HfO2 in P42/nmc, -1.5% biaxial strain in the (001) plane
functional: GGA-PBEsol
lattice strain perpendicular to the (001) planes: 0.695 %

Sc5In2N7 in I4/mmm, tetragonal, -0.75% equibiaxial strain in (001)
functional: GGA-PBEsol
lattice strain perpendicular to the (001) planes: 0.526 %

Cr2As in P4/nmm, tetragonal, -2% equibiaxial strain in (001)
functional: LDA
lattice strain perpendicular to the (001) planes: 1.207 %

ZrTiN2 in P4/mmm, tetragonal, -1.6% equibiaxial strain in (001)
functional: GGA-PBEsol
lattice strain perpendicular to the (001) planes: 0.576 %